Computed values

| crystal | space group | case | method | remark | result |
|---|---|---|---|---|---|
| Nb₂VC₂ (niobium vanadium carbide) | C2/m | (001) face, 22.1 Å film | HSE06 hybrid DFT | - | N(E) within ~0.2 eV of EF 0.335 states/eV per atom |
| Ir-Cu compound Ir₃Cu₂ | R-3m | (10-11) face, 9.2 Å film | DFT (PBEsol) | - | N(E) within ~0.2 eV of EF 1.143 states/eV per atom |
| Heusler GaCo₂Nb | - | - | BEEF-vdW | - | N(E) within ~0.2 eV of EF 0.264 states/eV per atom; average Fermi velocity 3.619 10⁵ m/s; spin polarization P close to the Fermi level 86.74 %; maximum local spin moment 1.017 Bohr magnetons |
| Ru3Ir | P-6m2 | (11-20) surface, 8.1 Å film | DFT (PBEsol) | - | N(E) within ~0.2 eV of EF 1.438 states/eV per atom |
| Mg-Sc-Hf-Fe compound MgScHfFe | P4mm | (110) face, 6.5 Å film | r2SCAN+rVV10 | doubtful | N(E) within ~0.2 eV of EF 0.853 states/eV per atom |
| Hf-Ru-Pd-Ga compound HfRuPdGa | I-4m2 | (100) face, 4.2 Å film | DFT (PBEsol) | - | N(E) within ~0.2 eV of EF 0.641 states/eV per atom |
| Zr4N5 | C2/m | (001) surface, 13.6 Å film | r2SCAN+rVV10 | - | N(E) within ~0.2 eV of EF 0.210 states/eV per atom |
| Ta-W-Mo compound Ta₂WMo₂ | Fmm2 | (010) face, 4.6 Å film | r2SCAN+SOC | - | N(E) within ~0.2 eV of EF 1.122 states/eV per atom |
| Ta-Nb-Ru compound TaNb₅Ru₆ | Immm | (010) face, 10.3 Å film | BEEF-vdW | - | N(E) within ~0.2 eV of EF 0.727 states/eV per atom |
| Ni-Cu-Zn compound Ni₄Cu₄Zn | I4/mmm | - | vdW-DF3-opt1 | - | N(E) within ~0.2 eV of EF 0.831 states/eV per atom |
| CaNi4Sb2 | P42/mnm | (001) surface, 9.8 Å film | HSE06 hybrid DFT | - | N(E) within ~0.2 eV of EF 0.596 states/eV per atom |
| PdPt₅Ge₂Si | Amm2 | - | DFT-LDA | doubtful: the k-mesh, or the interpolation on it, may be too coarse | N(E) within ~0.2 eV of EF 0.257 states/eV per atom |
| Ta-Co-Al compound Ta₂CoAl₃ | P6₃/mmc | (10-10) face, 8.8 Å film | HSE06 hybrid DFT | - | N(E) within ~0.2 eV of EF 0.342 states/eV per atom |
| La₃Ta₂N₆ (lanthanum tantalum nitride) | - | (101) surface slab, about 12 Å thick, with V for the outermost Ta | DFT (PBEsol) | - | N(E) within ~0.2 eV of EF 0.228 states/eV per atom |
| CaLa2Pt2PdSn3 | Amm2 | - | r2SCAN+SOC | - | N(E) within ~0.2 eV of EF 0.371 states/eV per atom |
| Hf₂CSb | R-3m | (11-20) face, 5.1 Å film | SOGGA | - | N(E) within ~0.2 eV of EF 0.747 states/eV per atom |
| V3Mo | Cmcm | (010) surface, 4.2 Å film | HSE06 hybrid DFT | - | N(E) within ~0.2 eV of EF 1.102 states/eV per atom |
| KRh₂P₂ (potassium rhodium phosphide) | I4/mmm | (101) face, 7.4 Å film | DFT-LDA | - | N(E) within ~0.2 eV of EF 0.704 states/eV per atom |
| Nb-W compound NbW₃ | Fm-3m | (110) face, 4.5 Å film | MS-PBEl | - | N(E) within ~0.2 eV of EF 1.006 states/eV per atom |
| Mg-Sc-Ag compound Mg₂Sc₂Ag₃ | R-3m | - | rev-vdW-DF2 | - | N(E) within ~0.2 eV of EF 0.564 states/eV per atom |
| Ta-Pt compound TaPt₂ | I4/mmm | (001) face, 12.6 Å film | HSEsol | - | N(E) within ~0.2 eV of EF 0.403 states/eV per atom |
| Sr₂PbGe₂ (strontium lead germanide) | Cmmm | (100) face, 4.0 Å film | HSE06 hybrid DFT | doubtful | N(E) within ~0.2 eV of EF 0.668 states/eV per atom |
| Sc₂BiO (scandium bismuth oxide) | P4/nmm | - | r2SCAN meta-GGA | - | N(E) within ~0.2 eV of EF 0.444 states/eV per atom |
| Ta2NbP3 | R32 | - | r2SCAN meta-GGA | - | N(E) within ~0.2 eV of EF 0.145 states/eV per atom |